Calculated properties

crystal, symmetry, system, functional, remark, substitutional energy [eV]
tungsten disulphide (WS2), "P63/mmc, #194", "iodine incorporated on the sulfur sublattice (I_S), 1 in 16", r2SCAN+D3(BJ), doubtful: it includes the strain energy of another functional's geometry, 2.7
iron tellurate (Fe2TeO6), "P42/mnm, #136", "niobium incorporated on the tellurium sublattice (Nb_Te), 1 in 4", DFT (PBE), not the ground state, -5.9
scandium gallium aluminum nitride (Sc3GaAl2N6), "P1, #1", "indium incorporated on the aluminum sublattice (In_Al) (site 1 of 2), 1 in 4", DFT-LDA, doubtful: it includes the strain energy of another functional's geometry, 3.1
NaCl-type calcium selenide, -, "tellurium incorporated on the selenium sublattice (Te_Se), 1 in 16", PET-OMat-S (machine-learned potential), -, 0.9
NaCl-type aluminum arsenide, -, "silicon incorporated on the arsenic sublattice (Si_As), 1 in 27", DFT-LDA, doubtful: it includes the strain energy of another functional's geometry, 1.3
ordered In0.5Al0.5N, "I-42d, #122", "tin incorporated on the indium sublattice (Sn_In), under +1.2% of biaxial strain in the (001) plane (on the ordered crystal's own axes), 1 in 8", DFT-LDA, doubtful: it includes the strain energy of another functional's geometry, 1.2
CaCuP, P63/mmc, "Hg substituting for Cu, 1 in 8", DFT (PBEsol), -, 1.3
HfTiC2, P4/mmm, "F substituting for C (next to 2 Hf and 4 Ti), 1 in 16", DFT (PBEsol), -, -3.7